First-principles data

WCl6* + Si* → WCl5* + SiCl* on Si-terminated tetragonal WSi2(112) | rev-vdW-DF2 | breaking W-Cl bond distance at the TS 4.19 Å | Cl-Si bond length in the transition state (forming bond) 2.25 Å | imaginary frequency of the transition state (magnitude, rigid slab) 95 cm^-1 | q_ads(TS), net Bader charge -0.87 e | E_ZPE(TS) − E_ZPE(IS) 0.00 eV